{"formula": "amorphous SiO2 with 4.1 OH per nm²", "case": "reaction O-H* + Ir(acac)3 → O-Ir(acac)2* + Hacac (Ir(acac)3 = tris(acetylacetonato)iridium) at a full inhibitor layer of (dimethylamino)trimethylsilane (bound by SiMe3(NMe2) + H* → SiC3H9* + C2H7N; 2.8 per nm²), less one molecule per cell,, 1.45 nm² cell, gas at 10 Pa", "xc": "transition-state theory on r2SCAN+rVV10", "remark": "not checked against measurements; one patch of a glass that a learned potential made; the slab has a lower form; with estimated vibrations", "log10 of the frequency factor for desorption of the gaseous product in s⁻¹ at 250 °C": 19.3, "log10 of the desorption rate constant of the gaseous product in s⁻¹ at 250 °C": 10.3}